Simulation summary

When TiAg2Al9 [P4/mmm, No. 123] is calculated with HSE06, the formation energy from the elements is -0.07 eV atom⁻¹.
When Ni2Zr2Ge3 [Cmcm, No. 63] is calculated with PBEsol, the formation energy from the elements is -0.70 eV atom⁻¹.
We ran HSE06 on Ca2Ru4B2Sn3Si [I4mm] and found that its formation energy from the elements is -0.49 eV atom⁻¹.
When Pd6AgGa2 [Fmmm, No. 69] is calculated with r2SCAN, the formation energy from the elements is -0.41 eV atom⁻¹.